DD-RSH-CAM+SOC predicts that ordered Bi2S0.5Se1.5Te (space group R3m, #160) has a calculated min. direct gap of 0.203 eV.
MACE-MPA-0 (machine-learned potential) predicts that W6IrNi (space group Pm-3, #200) has an arithmetic mean of the Voigt and Reuss shear moduli of 114.5 GPa, a Hill-averaged Young's modulus of 307.5 GPa, an elastic stiffness constant C11 of 521.5 GPa, an elastic stiffness constant C12 of 228.3 GPa, an elastic stiffness constant C44 of 96.97 GPa and a Poisson's ratio (Voigt–Reuss–Hill average) of 0.343.
PET-OMAD-S (machine-learned potential) predicts that Cd3ZnS2Te2 (space group R3m) has an average lattice thermal conductivity at 300 K of 3.370 W m⁻¹ K⁻¹, a κ_L perpendicular to c at 300 K of 4.106 W m⁻¹ K⁻¹, a c-axis lattice thermal conductivity at 300 K of 1.898 W m⁻¹ K⁻¹ and a κ_l,avg (300 K, no isotope scattering) of 3.438 W m⁻¹ K⁻¹.
PBEsol predicts that Mg3BeS4 (space group R-3m, #166) has a calculated min. direct gap of 2.697 eV.
PET-OMat-S (machine-learned potential) predicts that AuCd5 (space group P-62m, #189) (remark: doubtful: it relaxed to a cell whose proportions differ from the given one's by over 8%) has an elastic stiffness constant C11 of 91.95 GPa, an elastic stiffness constant C12 of 45.16 GPa, an elastic stiffness constant C13 of 38.27 GPa, an elastic stiffness constant C33 of 48.38 GPa and an elastic stiffness constant C44 of -35.84 GPa.
PBEsol gives Fr2Ga2P2O (space group C2/m) a frequency of the lowest Γ-point optical mode (negative values denote imaginary frequencies) of 39.54 cm⁻¹.
rVV10 predicts that PtTiNb2S8 (space group P3m1, #156) has a frequency of the lowest Γ-point optical mode (negative values denote imaginary frequencies) of 21.34 cm⁻¹.
HSE06 gives ordered Ge0.25Si0.75 (space group P3m1, #156) (+1.2% (0001) biaxial strain) a calculated min. direct gap of 1.169 eV.